{"compound": "Gd3MgAlS7", "space_group": "P63", "system": "at 300 K", "method": "DFT-r2SCAN", "κL,a [W/m-K]": 1.5, "lattice thermal conductivity κl in the b direction [W/m-K]": 1.5, "lattice part of the thermal conductivity along c [W/m-K]": 2.7}
{"compound": "HfAg2F6", "space_group": "P-62m, #189", "method": "DFT-r2SCAN", "highest linear electro-optical (Pockels) coefficient [pm/V]": 1.68, "(n³r)_max [pm/V]": 8.66, "largest n³r divided by the dielectric constant along the field [pm/V]": 1.17}
{"compound": "CrMgSr2N4", "space_group": "Pmmn, #59", "system": "conduction-band electrons", "method": "r2SCAN + SOC", "remark": "The undoped crystal's own electrons and holes change the coefficient by 10 μV/K or more up to 10¹⁸ per cm³ at 900 K, and the second set's often at heavier doping and lower temperature too. Those values hang on the gap, and on giving electrons and holes the same relaxation time. r2SCAN usually makes a gap too narrow. HSE06 gives these bands a gap of 1.97 eV", "Seebeck coefficient at 600 K and a carrier concentration of 1e+18 cm⁻³ [μV K⁻¹]": -657, "Seebeck coefficient at 600 K and a carrier concentration of 1e+19 cm⁻³ [μV K⁻¹]": -459, "Seebeck coefficient at 600 K and a carrier concentration of 1e+20 cm⁻³ [μV K⁻¹]": -263, "Seebeck coefficient at 600 K and a carrier concentration of 1e+21 cm⁻³ [μV K⁻¹]": -85}
{"compound": "Be2MgN2", "space_group": "P-3m1, #164", "method": "DFT-r2SCAN", "Mg-projected mean phonon frequency [cm-1]": 346, "Be-projected mean phonon frequency [cm-1]": 648, "N-projected mean phonon frequency [cm-1]": 585}